We ran r²SCAN on a Zn atom (bonded to 4 O; 3.71 Å from the defect) at interstitial H (charge +1; as a hydroxyl; nearest metals Ga at 2.4 Å, Ga at 2.6 Å, Zn at 2.6 Å, Zn at 2.9 Å and Ga at 3.0 Å) in amorphous InGaZnO₄ with a low mass density of 5.53 g cm⁻³ (remark: such values missed their lab check; a learned potential made the glass; the sign means little, as η is near 1) and found that its ⁶⁷Zn C_Q is -35.0 MHz and its quadrupole asymmetry parameter η is 1.